Calculated properties

## nickel-doped ZrO2, monoclinic P21/c polymorph, 9.38% cation-site substitution, 4.69% of O sites vacant as compensation, stress-free, Zr29Ni3O61 SQS supercell, one configuration
DFT (r2SCAN) results
ε_r^S (static, mean): 18.9
smallest principal component of the clamped static dielectric tensor: 16.6
ε_2^S (static, ε_1^S ≤ ε_2^S ≤ ε_3^S, principal values): 19.2
ε_max^S (static, largest principal value): 20.9

## tetragonal (P42/nmc) Hf0.5Zr0.5O2 with Ba on 3.12% of the cation sites and compensating vacancies on 1.56% of the O sites, clamped to the polar phase's (111) plane at -1% biaxial strain, in its own lowest orientation, one quasi-random Zr16Hf15BaO63 cell
DFT (LDA) results
remark: the same calculation in r2SCAN+rVV10 missed its lab check; the tetragonal cell is distorted, and is tetragonal only on average
ε_r^S (static, mean): 28.9
strain-clamped static relative permittivity normal to the film, c axis at about 55° to the normal: 30.6
smallest principal component of the clamped static dielectric tensor: 25.5
ε_2^S (static, ε_1^S ≤ ε_2^S ≤ ε_3^S, principal values): 29.3
ε_max^S (static, largest principal value): 32.0

## tetragonal (P42/nmc) phase of HfO2 doped with Gd on 6.25% of cation sites, with 1.56% of the O sites vacant for charge compensation, polar-phase (111) in-plane lattice, ε_∥ = +2%, this phase in its lowest-energy epitaxial orientation, single quasirandom Hf30Gd2O63 supercell
DFT (LDA) results
remark: the same calculation in r2SCAN+rVV10 missed its lab check; the tetragonal cell is distorted, and is tetragonal only on average
ε_r^S (static, mean): 26.2
strain-clamped static relative permittivity normal to the film, c axis at about 55° to the normal: 23.3
smallest principal component of the clamped static dielectric tensor: 20.2
ε_2^S (static, ε_1^S ≤ ε_2^S ≤ ε_3^S, principal values): 26.9
ε_max^S (static, largest principal value): 31.5

## La,Ge-codoped polar orthorhombic (Pca2_1) Hf0.5Zr0.5O2 with La on 12.5% and Ge on 6.25% of the cation sites and compensating vacancies on 3.12% of the O sites, stress-free, Hf13Zr13La4Ge2O62 SQS supercell, one configuration
DFT (LDA) results
remark: the polar phase is strongly distorted
ε_r^S (static, mean): 24.7
ε_aa(0) at fixed strain, a being the long axis: 22.5
κ along b (static, fixed strain): 25.8
static dielectric tensor component ε_33 at fixed strain, with 3 along the polar axis c: 25.9

## strontium-doped Hf0.75Zr0.25O2, monoclinic P21/c polymorph, 3.12% cation-site substitution, 1.56% of O sites vacant as compensation, stress-free, Hf23Zr8SrO63 SQS supercell, one configuration
DFT-PBEsol results
ε_r^S (static, mean): 19.0
smallest principal component of the clamped static dielectric tensor: 15.8
ε_2^S (static, ε_1^S ≤ ε_2^S ≤ ε_3^S, principal values): 19.8
ε_max^S (static, largest principal value): 21.3

## a (111) superlattice of rock-salt MgO and BeO, 2 and 1 cation planes in turn, stress-free, space group Pc, pseudocubic axes a ≤ b ≤ c, single domain at 0 K and fixed strain
r²SCAN+rVV10 with PBEsol's Born charges and ε∞ results
remark: not checked against measurements; the rock-salt cell is probably only metastable; the rock-salt cell is far from its ideal form; functionals give different space groups; r2SCAN+rVV10 misses the rise in permittivity seen in real (Be,Mg)O films
mean zero-frequency dielectric permittivity ε(0): 9.04
out-of-plane static dielectric constant: 9.36
zero-frequency relative permittivity along a: 9.03
zero-frequency dielectric constant for E ∥ b: 9.03
total (ionic + electronic) dielectric constant in the c direction: 9.06

## ZrO2 (polar orthorhombic Pca2₁) doped with Nd on 6.25% of the cation sublattice and charge-balanced by vacancies on 1.56% of O sites, stress-free, Zr30Nd2O63 SQS supercell, one configuration
DFT-PBEsol results
ε_r^S (static, mean): 27.2
ε_aa(0) at fixed strain, a being the long axis: 22.9
κ along b (static, fixed strain): 28.9
static dielectric tensor component ε_33 at fixed strain, with 3 along the polar axis c: 29.7

## TiO2:Al (rutile, 2 Al_Ti + 1 V_O in 8 f.u.), lowest arrangement found, (101) film strained 50% of the way to the lattice of IrO2, space group P1, the ideal rutile cell's axes, single domain at 0 K and fixed strain
r²SCAN+rVV10 with PBEsol's Born charges and ε∞ results
remark: this method missed its lab check; undoped rutile TiO2 comes out much too soft
mean zero-frequency dielectric permittivity ε(0): 42.6
out-of-plane ε(0): 59.5
zero-frequency relative permittivity along a: 30.1
zero-frequency dielectric constant for E ∥ b: 29.2
total (ionic + electronic) dielectric constant in the c direction: 68.4

## polar orthorhombic (Pca21) ZrO2 with Y on 3.12% of the cation sites, Sc on 3.12% of the cation sites and compensating vacancies on 1.56% of the O sites, stress-free, one quasi-random Zr30YScO63 cell
hybrid DFT (HSE06) results
ε_r^S (static, mean): 24.5
ε_aa(0) at fixed strain, a being the long axis: 20.7
κ along b (static, fixed strain): 26.0
static dielectric tensor component ε_33 at fixed strain, with 3 along the polar axis c: 26.9

## perovskite cell of 4 SrTiO3 units with 1 of its titanium atoms replaced by zirconium, (110) film, -2% biaxial strain, space group P1, pseudocubic axes with a ≤ b, single domain, T = 0 K, constant strain
DFT-PBEsol results
remark: the same calculation in r2SCAN+rVV10 missed its lab check; for one orientation of the dopants; the cell is polar, so this may be a frozen ferroelectric's response; omits the quantum motion that keeps real SrTiO3 non-polar
mean zero-frequency dielectric permittivity ε(0): 116
out-of-plane ε(0): 66.2
zero-frequency relative permittivity along a: 87.4
zero-frequency dielectric constant for E ∥ b: 80.8
total (ionic + electronic) dielectric constant in the c direction: 178

## Al/F co-doped SrHfO3 perovskite (1 Al replacing Hf and 1 F replacing O per 8 f.u.), most favorable arrangement found, cell and ions relaxed, space group P1, pseudo-cubic axes with a ≤ b ≤ c, monodomain fixed-strain response at 0 K
DFT (LDA) results
remark: the same calculation in r2SCAN+rVV10 missed its lab check
mean zero-frequency dielectric permittivity ε(0): 27.4
zero-frequency relative permittivity along a: 26.5
zero-frequency dielectric constant for E ∥ b: 25.9
total (ionic + electronic) dielectric constant in the c direction: 29.9

## polar o-Hf0.5Zr0.5O2 with 12.5% of the cations replaced by Ce, film orientation (111), +2% biaxial strain, Hf14Zr14Ce4O64 simulation cell, one quasi-random structure
r²SCAN+rVV10 results
remark: not checked against measurements
ε_r^S (static, mean): 28.2
out-of-plane static dielectric constant at fixed strain: 26.6
ε_∞ (mean): 5.16
ε_aa(0) at fixed strain, a being the long axis: 23.3
κ along b (static, fixed strain): 29.9
static dielectric tensor component ε_33 at fixed strain, with 3 along the polar axis c: 31.3

## tetragonal (P42/nmc) phase of ZrO2 doped with Dy on 18.8% of cation sites, with 4.69% of the O sites vacant for charge compensation, stress-free, Zr26Dy6O61 SQS supercell, one configuration
DFT (LDA) results
remark: the same calculation in r2SCAN+rVV10 missed its lab check; the tetragonal cell is distorted, and is tetragonal only on average; nearer to cubic than to tetragonal
ε_r^S (static, mean): 31.0
smallest principal component of the clamped static dielectric tensor: 28.8
ε_2^S (static, ε_1^S ≤ ε_2^S ≤ ε_3^S, principal values): 30.4
ε_max^S (static, largest principal value): 34.0

## monoclinic (P21/c) ZrO2 with Sr on 3.12% of the cation sites and compensating vacancies on 1.56% of the O sites, clamped to the polar phase's (001) plane at -3% biaxial strain, in its own lowest orientation, one quasi-random Zr31SrO63 cell
DFT (LDA) results
remark: not checked against measurements
ε_r^S (static, mean): 18.5
strain-clamped static relative permittivity normal to the film, longest cell axis out of plane and unique twofold axis in plane: 16.0
ε_∞ (mean): 5.30
smallest principal component of the clamped static dielectric tensor: 15.9
ε_2^S (static, ε_1^S ≤ ε_2^S ≤ ε_3^S, principal values): 19.2
ε_max^S (static, largest principal value): 20.5

## tetragonal (P42/nmc) HfO2 with Ca on 6.25% of the cation sites and compensating vacancies on 3.12% of the O sites, clamped to the polar phase's (111) plane at +2% biaxial strain, in its own lowest orientation, one quasi-random Hf30Ca2O62 cell
DFT-PBEsol results
remark: the same calculation in r2SCAN+rVV10 missed its lab check; the tetragonal cell is distorted, and is tetragonal only on average; functionals disagree widely
ε_r^S (static, mean): 42.7
strain-clamped static relative permittivity normal to the film, c axis at about 55° to the normal: 24.3
smallest principal component of the clamped static dielectric tensor: 22.2
ε_2^S (static, ε_1^S ≤ ε_2^S ≤ ε_3^S, principal values): 26.7
ε_max^S (static, largest principal value): 79.0

## HfO2 (polar orthorhombic Pca2₁) doped with Y on 6.25% of the cation sublattice and charge-balanced by vacancies on 1.56% of O sites, film orientation (111), +1% biaxial strain, Hf30Y2O63 simulation cell, one quasi-random structure
DFT-PBEsol results
remark: not checked against measurements
ε_r^S (static, mean): 23.6
out-of-plane static dielectric constant at fixed strain: 22.5
ε_∞ (mean): 5.06
ε_aa(0) at fixed strain, a being the long axis: 20.6
κ along b (static, fixed strain): 25.5
static dielectric tensor component ε_33 at fixed strain, with 3 along the polar axis c: 24.7

## perovskite BaZrO3, (111) film at +2% biaxial strain, space group R-3c, pseudocubic axes a ≤ b ≤ c, single domain at 0 K and fixed strain
DFT (LDA) results
remark: not checked against measurements
mean zero-frequency dielectric permittivity ε(0): 57.2
out-of-plane ε(0): 54.7
zero-frequency relative permittivity along a: 56.8
zero-frequency dielectric constant for E ∥ b: 57.5
total (ionic + electronic) dielectric constant in the c direction: 57.5

## polar orthorhombic Hf0.5Zr0.5O2 (space group Pca2₁), film orientation (001), -3% biaxial strain, Hf16Zr16O64 simulation cell, one quasi-random structure
DFT (LDA) results
remark: not checked against measurements
ε_r^S (static, mean): 21.0
out-of-plane static dielectric constant at fixed strain: 22.3
ε_∞ (mean): 5.36
ε_aa(0) at fixed strain, a being the long axis: 18.4
κ along b (static, fixed strain): 22.2
static dielectric tensor component ε_33 at fixed strain, with 3 along the polar axis c: 22.3

## tetragonal (P42/nmc) phase of ZrO2 doped with Al on 6.25% of cation sites, with 1.56% of the O sites vacant for charge compensation, stress-free, Zr30Al2O63 SQS supercell, one configuration
r²SCAN+rVV10 results
remark: this method missed its lab check
ε_r^S (static, mean): 41.5
smallest principal component of the clamped static dielectric tensor: 19.2
ε_2^S (static, ε_1^S ≤ ε_2^S ≤ ε_3^S, principal values): 44.3
ε_max^S (static, largest principal value): 61.0

## polar orthorhombic Hf0.5Zr0.5O2 doped with 6.25% Sc (cation-site basis) with both compensating (1.56%) and uncompensated (3.12%) vacancies on the O sites, stress-free, Hf15Zr15Sc2O61 SQS supercell, one configuration
r²SCAN+rVV10 results
remark: not checked against measurements
ε_r^S (static, mean): 23.1
ε_∞ (mean): 5.25
ε_aa(0) at fixed strain, a being the long axis: 20.0
κ along b (static, fixed strain): 24.1
static dielectric tensor component ε_33 at fixed strain, with 3 along the polar axis c: 25.1

## Pca2₁ HfO2 with Y on 3.12% and Ta on 3.12% of the cation sites, stress-free, Hf30YTaO64 SQS supercell, one configuration
DFT (r2SCAN) results
ε_r^S (static, mean): 22.0
ε_aa(0) at fixed strain, a being the long axis: 19.5
κ along b (static, fixed strain): 24.1
static dielectric tensor component ε_33 at fixed strain, with 3 along the polar axis c: 22.4

## monoclinic (P21/c) ZrO2 with Pb on 6.25% of the cation sites and compensating vacancies on 3.12% of the O sites, stress-free, one quasi-random Zr30Pb2O62 cell
r²SCAN+rVV10 results
ε_r^S (static, mean): 21.2
smallest principal component of the clamped static dielectric tensor: 18.0
ε_2^S (static, ε_1^S ≤ ε_2^S ≤ ε_3^S, principal values): 21.9
ε_max^S (static, largest principal value): 23.8

## Y/Ta co-substituted HfO2 (monoclinic, P21/c) with cation fractions of 6.25% and 6.25%, respectively, stress-free, Hf28Y2Ta2O64 SQS supercell, one configuration
r²SCAN+rVV10 results
ε_r^S (static, mean): 17.9
smallest principal component of the clamped static dielectric tensor: 14.5
ε_2^S (static, ε_1^S ≤ ε_2^S ≤ ε_3^S, principal values): 18.7
ε_max^S (static, largest principal value): 20.4

## tetragonal (P42/nmc) Hf0.5Zr0.5O2 with Ce on 6.25% of the cation sites, clamped to the polar phase's (111) plane at +2% biaxial strain, in its own lowest orientation, one quasi-random Hf15Zr15Ce2O64 cell
DFT (r2SCAN) results
remark: the same calculation in r2SCAN+rVV10 missed its lab check; the tetragonal cell is distorted, and is tetragonal only on average
ε_r^S (static, mean): 30.1
strain-clamped static relative permittivity normal to the film, c axis at about 55° to the normal: 27.2
smallest principal component of the clamped static dielectric tensor: 19.9
ε_2^S (static, ε_1^S ≤ ε_2^S ≤ ε_3^S, principal values): 31.7
ε_max^S (static, largest principal value): 38.5